Computed values

[r²SCAN] Ba2Si3O8 in P2_1/c, monoclinic, neutral vacant Ba site (VBa), 4e site (0.08, 0.23, 0.11), under Ba-rich conditions: formation energy = 11.14 eV
[r²SCAN] La2Fe2O3S2 in I4/mmm, tetragonal, neutral vacant La site (VLa), under lanthanum-rich conditions: formation energy = 8.39 eV
[r2SCAN+rVV10] Ag2MgSiTe4 in I-42m, tetragonal, neutral vacant Ag site (VAg), under silver-rich conditions: formation energy = 0.30 eV
[r²SCAN] C14 Laves phase BaMg2, neutral vacant Ba site (VBa), under barium-rich conditions: formation energy = 1.57 eV
[r²SCAN] Y2Ir3Si5 in Ibam, neutral Si vacancy, site 8g at 0 0.23 0.25, Si-rich: formation energy = 2.01 eV
[r²SCAN] Mg2CrN3 in Cmc2_1, orthorhombic, neutral vacant Mg site (VMg), under magnesium-rich conditions: formation energy = 3.71 eV
[r²SCAN] Sr2TaO3N in Cmcm, orthorhombic, neutral vacant Sr site (VSr), under strontium-rich conditions: formation energy = 6.45 eV
[r2SCAN+rVV10] zincblende MgTe, neutral vacant Mg site (VMg), under magnesium-rich conditions: formation energy = 4.57 eV